Calculated properties

| Formula | System | Method | Remark | Result |
|---|---|---|---|---|
| CH3O adsorbates on θ-CuAl2(101) with Al/Cu termination | 1.41 nm² cell | rev-vdW-DF2 | not checked against measurements; lies above a mixture of thinner and denser layers in rev-vdW-DF2 | mean formation energy per adsorbate at 2.8 per nm², referenced to CH4(g), H2O(g) and H2(g) -0.16 eV |
| adlayer of IrCp on Ir(100) | 1.19 nm² cell | RPBE//rev-vdW-DF2 | not checked against measurements | E_f per adsorbate at 0.8 nm⁻² (average, referenced to Ir(s), CH4(g) and H2(g)) 5.06 eV; E_f per adsorbate at 1.7 nm⁻² (average, referenced to Ir(s), CH4(g) and H2(g)) 5.14 eV; E_f per adsorbate at 2.5 nm⁻² (average, referenced to Ir(s), CH4(g) and H2(g)) 5.49 eV; E_f per adsorbate at 3.4 nm⁻² (average, referenced to Ir(s), CH4(g) and H2(g)) 5.66 eV; E_f per adsorbate at 4.2 nm⁻² (average, referenced to Ir(s), CH4(g) and H2(g)) 6.45 eV |